Computed values

free sheet of graphene, recoil ejection of C from the surface, θ = 25° from the outward normal, φ random over open azimuths, highest atom C with 3 C-C surface bonds, ER = 22.07 eV, 3.91 nm² cell, T = 0 K, one trajectory by r2SCAN molecular dynamics -> outward normal displacement of C at t = 35.94 fs 3.52 Å, outward normal displacement of C at t = 44.63 fs 4.02 Å